DFT results

Crystal; Space group; Case; Functional; Result
MnCo2Si; -; (110) film, about 8 Å thick, with Rh for the outermost Co; DFT (PBEsol); "average nearest-neighbor distance 2.394 Å; thickness d from the bottommost to the topmost atom 6.820 Å; distance from a substituted site to the nearest host atom in the film 2.398 Å"
FeSi-type OsSi; P213; (001) surface, 7.1 Å film; DFT (PBEsol); "average nearest-neighbor distance 2.385 Å; z_max − z_min of the slab's atomic positions 5.508 Å; minimum distance between any two atoms 2.334 Å"